Calculated properties

Compound & Symmetry & Case & Method & Remark & Result \\
\hline
gas-phase oxidative addition of Si$_{2}$H$_{6}$ to RhCl(CO)$_{2}$ to form Rh(SiH$_{3}$)$_{2}$Cl(CO)$_{2}$ & - & - & PW6B95-D3(BJ)//ωB97X-D3(BJ) & the same calculation in ωB97M-V missed its lab check on transition metals' reaction enthalpies & heat of reaction ΔH at 298 K -119.2 kJ mol⁻¹ \\
non-crystalline Al$_{2}$O$_{3}$ with 7.2 surface OH groups per square nanometer & - & reaction O-H* + Mo(NtBu)2(NMe2)2 → O-Mo(NtBu)2(NMe2)* + HNMe2 (Mo(NtBu)2(NMe2)2 = bis(tert-butylimido)bis(dimethylamido)molybdenum) at a full inhibitor layer of ethanol (bound by EtOH + OH* → C2H5O* + H2O; 5.4 per nm²), less one molecule per cell,, lateral cell area: 1.11 nm² & r²SCAN+rVV10 & one patch of a glass that a learned potential made; the slab has a lower form & Bader atomic charge of the O atom taking part in the reaction, at the transition state -1.48 e; Bader atomic charge of the H atom taking part in the reaction, at the transition state 0.57 e; Bader atomic charge of the Mo atom taking part in the reaction, at the transition state 2.31 e; Bader atomic charge of the N atom taking part in the reaction, at the transition state -1.18 e \\
amorphous SiO2 with 4.1 OH per nm² & - & reaction O-H* + HfCl4 → O-HfCl3* + HCl at a full inhibitor layer of (3-aminopropyl)triethoxysilane (bound by APTES + H* → SiC7H18NO2* + C2H6O; 1.4 per nm²), 1.45 nm² cell & rev-vdW-DF2//r²SCAN+rVV10 & not checked against measurements; one patch of a glass that a learned potential made; the slab has a lower form & reaction energy between isolated reactants and isolated products -0.36 eV \\
bare (110) surface of rutile TiO$_{2}$ & - & etch step *TiBr + HBr(g) → *TiBr-Br + H (on 1 O) (HBr splitting its H-Br bond; once the site has reacted with 1 HBr), lateral cell area of 1.15 nm² & HSE06-D3(BJ)//r²SCAN+rVV10 & not checked against measurements; a barrierless path may exist; a higher saddle may lie on the way; a lower path may exist; sensitive to the slab's thickness; the saddle covers only a later part of the step & activation energy from the adsorbed state 0.21 eV; transition-state energy relative to the separated reactants -0.19 eV; effective activation energy E$_{a}$,eff (largest uphill climb from any state to a later one) 0.21 eV \\
amorphous Si2N2O with 1.7 NH2, 3.4 OH and 3.4 NH per nm² & - & reaction NH2* + H2O2 → OOH* + NH3 (surface group's replacement), 1.18 nm² slab cell & transition-state theory on HSE06-D3(BJ)//r²SCAN+rVV10 & not checked against measurements; its edge-sharing tetrahedra may be unusually reactive; one patch of a glass that a learned potential made & log10 of the reaction rate per free site in s⁻¹ from the gas at 1 Torr and 100 °C -2.6; log10 of the reaction rate per free site in s⁻¹ from the gas at 1 Torr and 200 °C -2.1; log10 of the reaction rate per free site in s⁻¹ from the gas at 1 Torr and 300 °C -1.8; log10 of the reaction rate per free site in s⁻¹ from the gas at 1 Torr and 400 °C -1.5; log10 of the surface reaction rate constant in s⁻¹, starting from the adsorbed state, at 100 °C 0.0; log10 of the surface reaction rate constant in s⁻¹, starting from the adsorbed state, at 200 °C 2.4 \\
amorphous InGaZnO_x (In/Ga/Zn molar ratio 2/2/1) & - & O atom (of a hydroxyl; neighbours Zn at 2.01 Å (which has 4 O), In at 2.25 Å (5 O), In at 2.27 Å (6 O); H at 0.989 Å; 0.99 Å from the defect) at interstitial H (charge -1; as a hydroxyl; nearest metals Zn at 2.6 Å, In at 2.7 Å, In at 2.8 Å, In at 3.0 Å and Ga at 3.2 Å) & LAK ΔSCF on r²SCAN geometries & a learned potential made the glass; metals trap two of the electrons, and in HSE06 such forms are almost never as stable as charge +1; includes a lasting rearrangement of the glass; without the cell's charged background, about 0.2 eV higher per unit of positive charge & O 1s BE shift vs. mean O BE of the defect-free film 0.94 eV \\
adsorbed OCHNCH(O)CO on Cu(111) & - & - & rev-vdW-DF2 & some starts fell apart, so it may be short-lived & longest intra-adsorbate C-N bond length 1.43 Å \\
monoclinic ZrO$_{2}$ & P2$_{1}$/c & (La$_\text{Zr}$ + H$_\text{i}$) complex, charge -2, C1 symmetry, local vibrational mode: the 2nd highest of 3 & r2SCAN & - & mode kinetic energy fraction on the defect H 0.96 \\
Al3Zr & Pm-3m & jump of one host Zr atom into a neighboring Zr vacancy, 4.09 Å jump with fractional vector 1, 0, 0 & RPBE + a wind-force scattering model & the same calculation in r2SCAN missed its lab check; may depend on the cell's size; another atom leaves its site on the way; its sign is often wrong in transition metals & electromigration wind-force coefficient K, Z*$_{wind}$ × ρ, with j parallel to the jump vector (negative = force in the direction of electron flow) -461 micro-ohm cm \\
amorphous InGaZnO4 & - & Zn atom (bonded to 4 O at 1.90 to 2.05 Å), defect-free, quenched sample 3 & r2SCAN & such values missed their lab check; a learned potential made the glass & ⁶⁷Zn quadrupolar coupling constant C_Q 21.6 MHz; quadrupole asymmetry parameter η 0.81 \\
AlH$_{2}$I(ads) on Al$_{3}$Ti(110) with Al termination & - & - & rev-vdW-DF2 & - & ΔZPE_ads 0.05 eV; total net Bader charge summed over the adsorbate atoms -1.22 e; ΔΦ (after minus before adsorption) at one adsorbate per 1.4 nm² 0.24 eV; top harmonic vibrational frequency of the adsorbed species 1269 cm⁻¹ \\
pristine ruthenium (0001) substrate & - & C atom (bonded to H, O and 2 C) of intact adsorbed AlMe2(OiPr), adsorbed at an areal density of 0.99/nm² & RPBE ΔSCF on r²SCAN+rVV10 geometries & its lab check passed, but had no case like this; at best metastable, as a reacted form is lower & E$_{B}$(C 1s) (E$_{F}$ = 0, calibrated to one experimental line) 286.06 eV \\